## cleavage of the Ge–Ge bond in GeH2(GeH3)-GeH3 (Ge cluster model) by HF in aqueous solution, direct mechanism with no adduct intermediate, 4 additional explicit waters, etchant concentration 1 mol/L
ωB97M-V/C-PCM//B3LYP-D4 results
remark: this method missed its lab check
Gibbs energy of the reactant complex relative to the separated reactants (25 °C): 50.2 kJ/mol
Gibbs energy of the product complex relative to the separated reactants (25 °C): 55.8 kJ/mol

## Si-H bond cleavage in Si(SiH3)3-H (Si cluster model) by aqueous HF, with 4 extra explicit water molecules and 1 M etchant, via an associative route
PBE0-D3(BJ)/SMD//B3LYP-D4 results
remark: this method missed its lab check
Gibbs energy of the reactant complex relative to the separated reactants (25 °C): 29.4 kJ/mol
Gibbs energy of the intermediate relative to the separated reactants (adduct, 25 °C): 83.5 kJ/mol
Gibbs energy of the second transition state relative to the separated reactants (Si-H breaks and H transfer, 25 °C): 87.4 kJ/mol
Gibbs energy of the product complex relative to the separated reactants (25 °C): -1.7 kJ/mol

## Cd-Te bond breaking by H3PO4(aq) in CdTe modeled as a Cd(OH)(H2O)2-TeH cluster, 3 extra explicit H2O, [etchant] = 1 M, incoming ligand coordinates to the metal first
ωB97M-V/C-PCM//B3LYP-D4 results
remark: this method missed its lab check; a structure keeps a stray imaginary mode; includes the metal's uptake of water; the metal may hold too few waters
Gibbs energy of the reactant complex relative to the separated reactants (25 °C): -61.4 kJ/mol
Gibbs energy of the first transition state relative to the separated reactants (Cd-O forms, 25 °C): -58.3 kJ/mol
Gibbs energy of the intermediate relative to the separated reactants (with the bond whole and a new group other than water on the metal, 25 °C): -67.6 kJ/mol
Gibbs energy of the second transition state relative to the separated reactants (Cd-O forms and Cd-Te breaks, 25 °C): -17.7 kJ/mol
Gibbs energy of the product complex relative to the separated reactants (25 °C): -17.2 kJ/mol

## the aqueous cleavage of the Ga-N bond of Ga(NH2)2(NH3)-NHGa(NH2)2(NH3) (a cluster model of GaN) by H3PO4, 3 further explicit waters, etchant at 1 mol/L, a path on which the metal first binds the new group
ωB97M-V/SMD//B3LYP-D4 results
remark: this method missed its lab check; includes the metal's uptake of water; the metal may hold too few waters; forms with a further bridge, which can be much lower, were left out
Gibbs energy of the reactant complex relative to the separated reactants (25 °C): -250.8 kJ/mol
Gibbs energy of the first transition state relative to the separated reactants (Ga-O forms, 25 °C): -235.2 kJ/mol
Gibbs energy of the intermediate relative to the separated reactants (with the bond whole and a new group other than water on the metal, 25 °C): -279.9 kJ/mol
Gibbs energy of the second transition state relative to the separated reactants (Ga-N breaks, 25 °C): -237.9 kJ/mol
Gibbs energy of the product complex relative to the separated reactants (25 °C): -279.0 kJ/mol

## Si-Ge bond oxidation in an aqueous medium with ClO⁻ as the oxidant (SiGe represented by a Si(GeH3)3-GeH3 cluster), one-step oxidation pathway at c_etchant = 1 M, model with 3 additional explicit H₂O
PBE0-D3(BJ)/SMD//B3LYP-D4 results
remark: this method missed its lab check
Gibbs energy of the reactant complex relative to the separated reactants (25 °C): 26.2 kJ/mol
Gibbs energy of the transition state relative to the separated reactants (Si-O forms, Ge-O forms, Si-Ge breaks and O-Cl breaks, 25 °C): 68.2 kJ/mol
Gibbs energy of the product complex relative to the separated reactants (25 °C): -333.0 kJ/mol

## Si–Si bond oxidation in SiH2(SiH3)-SiH3 (Si cluster model) by aqueous HO2⁻, oxidation via a stepwise pathway, no additional explicit solvent water, etchant at 1 M
ωB97M-V/SMD//B3LYP-D4 results
remark: this method missed its lab check; with so few waters the separated reactants lie too high, so the etchant seems too reactive
Gibbs energy of the reactant complex relative to the separated reactants (25 °C): 22.6 kJ/mol
Gibbs energy of the first intermediate relative to the separated reactants (with the bond whole, 25 °C): -9.8 kJ/mol
Gibbs energy of the second transition state relative to the separated reactants (Si-O forms and Si-O breaks, 25 °C): 19.7 kJ/mol
Gibbs energy of the second intermediate relative to the separated reactants (adduct, 25 °C): -8.5 kJ/mol
Gibbs energy of the third transition state relative to the separated reactants (Si-O forms, Si-Si breaks and O-O breaks, 25 °C): 20.7 kJ/mol
Gibbs energy of the product complex relative to the separated reactants (25 °C): -510.0 kJ/mol

## aqueous cleavage of the Si-O bond of Si(OH)3-OAs(OH)2 (a cluster model of arsenic-doped oxide) by HF with H3PO4, 3 extra explicit H2O, [preassociated etchant] = 1 M, associative mechanism
LC-ωPBE-D3(BJ)/SMD//B3LYP-D4 results
remark: this method missed its lab check
Gibbs energy of the reactant complex relative to the separated reactants (25 °C): 13.9 kJ/mol
Gibbs energy of the first transition state relative to the separated reactants (Si-F forms and H transfer, 25 °C): 51.0 kJ/mol
Gibbs energy of the first intermediate relative to the separated reactants (adduct, 25 °C): 19.3 kJ/mol
Gibbs energy of the second transition state relative to the separated reactants (H transfer, 25 °C): 23.4 kJ/mol
Gibbs energy of the second intermediate relative to the separated reactants (adduct, 25 °C): 23.2 kJ/mol
Gibbs energy of the third transition state relative to the separated reactants (Si-O breaks, 25 °C): 39.4 kJ/mol

## Si-O bond breaking by H3PO4(aq) in SiO2 modeled as a Si(OH)3-OSiH3 cluster, no additional explicit waters, 1 M etchant, associative pathway
ωB97M-V/SMD//B3LYP-D4 results
remark: this method missed its lab check
Gibbs energy of the reactant complex relative to the separated reactants (25 °C): 14.6 kJ/mol
Gibbs energy of the first transition state relative to the separated reactants (Si-O forms and H transfer, 25 °C): 78.6 kJ/mol
Gibbs energy of the intermediate relative to the separated reactants (adduct, 25 °C): 57.2 kJ/mol
Gibbs energy of the product complex relative to the separated reactants (25 °C): 26.3 kJ/mol